Simulation summary

Formula; Symmetry; Case; Theory; Remark; Result
tetragonal SrSc2HfGe2; #107; neutral Sc on the Sr site, cell size N_atoms = 30; PBE; doubtful: the average over energy may be far from the value at the Fermi level itself, and can even change the other way; mean density of states in a window of roughly ±0.4 eV centred on EF 1.004 states/eV per atom
hexagonal tantalum phosphide (TaP); #187; substitutional W impurity at the Ta site, 1 in every 18 substituted; PBE; -; "a-axis length 3.317 Å; c-axis lattice parameter 3.326 Å; average distance from the impurity site to the 6 nearest atoms 2.513 Å; atomic volume change ΔΩ/Ω0 -0.505 %"